DFT results

PBEsol predicts that the Vac$_\text{In}^{0}$ defect in a sheet of indium monotelluride (InTe) (supercell of 36 atoms, under indium-rich conditions) has a defect formation energy of 1.52 eV. HSEsol predicts that the (11$\bar{2}$0) face of ordered Sr$_{0.5}$Ca$_{0.5}$Si$_2$ (space group P$\bar{3}$m1) (film thickness 5.9 Å) has a computed energy gap of 0.00 eV.